## LaYGeI₂ in R3m, no. 160, freestanding sheet, 1 ML
revPBE results
remark: doubtful
CBM depth below vacuum: 4.41 eV